Simulation summary

1. (10-1)-oriented ordered TiGe0.5Si1.5 surface (space group C2): r2SCAN E_vac − EF 4.28 eV
2. Zn19Hf3Zr16NbN40 (space group Cm): r2SCAN heat of formation -1.09 eV per atom
3. Ag2Nb3O7F3 (space group Cc): HSE06 theoretical energy gap 3.38 eV
4. CsSc6Te8 (space group P-3): r2SCAN density 5.14 g/cm3, ΔE vs. competing phases 1 meV atom⁻¹, E_coh per atom 4.31 eV per atom, DOS(EF) 0.48 per eV per atom
5. Ba2LaAlO5 (space group I4/mcm): HSE06 atomic volume 15.5 A^3/atom
6. Ca2TeS (space group R-3m): r²SCAN+rVV10 K0 51 GPa
7. Pt5Cd3 (space group I4/mmm): r2SCAN heat of formation -0.31 eV per atom
8. Lu2HgO4 (space group C2/m): HSE06 theoretical minimum direct band gap 3.60 eV, theoretical SOC-corrected band gap 3.56 eV